Calculated properties

| compound | space group | functional | remark | total energy with respect to the CuPt structure type [meV/atom] |
|---|---|---|---|---|
| L10 PtPd | - | HSE06 | doubtful: it includes the strain energy of another functional's geometry | 3.08 |
| PdAg | #187 | HSE06 | doubtful: it includes the strain energy of another functional's geometry | 12.94 |
| PtAu | #129 | HSE06 | doubtful: it includes the strain energy of another functional's geometry | 6.21 |